RPBE + transition-state theory with a kT/h prefactor run on threefold-coordinated Si atom (O_3≡Si•) near the interface of SiO2 on polar 4H-SiC faces, 4.6 Å into the amorphous SiO2 from interface 1, the Si face, (0001), of 4H-SiC against SiO2, total charge 0, reaction: Si-H + H2S → Si-SH + H2 (remark: one path at one site in one model; an end point may not be fully relaxed; not checked against measurements) finished: log₁₀ of the forward reaction rate (s⁻¹) including zero-point energy at 125 °C = -7.2, log₁₀ of the forward reaction rate (s⁻¹) including zero-point energy at 400 °C = 1.3
RPBE + transition-state theory with a kT/h prefactor run on SiO2 on Si0.75Ge0.25(110) with the in-plane lattice parameter of the Si0.75Ge0.25 fixed to that of Si, Si dangling bond (backed by three Si, a centre of the Pb family) near the interface, 0.9 Å into the Si0.75Ge0.25 from interface 1, total charge 0, reaction: Si-H → bare Si + H in a nearby bond (remark: one path at one site in one model; the same calculation in HSE06 missed its lab check) finished: log₁₀ of the forward reaction rate (s⁻¹) including zero-point energy at 125 °C = -16.9, log₁₀ of the forward reaction rate (s⁻¹) including zero-point energy at 400 °C = -4.5, log10 kr (s⁻¹, ZPE-corrected, T = 125 °C) = 4.9, log10 kr (s⁻¹, ZPE-corrected, T = 400 °C) = 8.4
HISS + transition-state theory with a kT/h prefactor run on HfO2/SiO2 on Si(110), Si dangling bond (backed by three Si, a centre of the Pb family) near the interface, 0.6 Å into the Si from interface 4, the lower (110) face of Si against SiO2, total charge 0, reaction: Si• + H2 → Si-H + H (remark: one path at one site in one model; the released atom ends up bonded, not free; the same calculation in HSE06 missed its lab check) finished: log₁₀ of the forward reaction rate (s⁻¹) including zero-point energy at 125 °C = -0.2, log₁₀ of the forward reaction rate (s⁻¹) including zero-point energy at 400 °C = 5.4, log10 kr (s⁻¹, ZPE-corrected, T = 125 °C) = -0.4, log10 kr (s⁻¹, ZPE-corrected, T = 400 °C) = 5.3
HSE06 + transition-state theory with a kT/h prefactor run on a regular Al-O bond near the interface of Al2O3 on As-terminated In0.5Ga0.5As(001), 1.0 Å into the amorphous Al2O3 from interface 1, the upper As-terminated (001) face of In0.5Ga0.5As against Al2O3, total charge 0, reaction: Al-O + NH3 → Al-NH2 + H-O (remark: one path at one site in one model; the bonds that change differ from those named; an end point may not be fully relaxed; not checked against measurements) finished: log₁₀ of the forward reaction rate (s⁻¹) including zero-point energy at 125 °C = -21.3, log₁₀ of the forward reaction rate (s⁻¹) including zero-point energy at 400 °C = -7.1